Crystal  Symmetry  Case  lab value  Functional  Remark  Result
ordered Zr0.5Ti0.5Si2  No. 22  -  -  optB88-vdW  -  near-Fermi-level density of states (DOS, window half-width ≈ 0.4 eV) 0.354 states/eV per atom
nickel  No. 225  -  ordered moment 0.6 μB (fcc, for Ni, 0 K, neutron diffraction)  DFT (LDA)  -  near-Fermi-level density of states (DOS, window half-width ≈ 0.4 eV) 1.555 states/eV per atom; spin polarization P close to the Fermi level -72.13 %; largest local magnetic moment (spin contribution) 0.649 μ_B
4H-Ag  P63/mmc  Au substituting for Ag (site 2 of 2), 2.78% Au  -  DFT-PBEsol  doubtful  near-Fermi-level density of states (DOS, window half-width ≈ 0.4 eV) 0.274 states/eV per atom
In3Ag12Au  No. 47  -  -  rSCAN  -  near-Fermi-level density of states (DOS, window half-width ≈ 0.4 eV) 0.281 states/eV per atom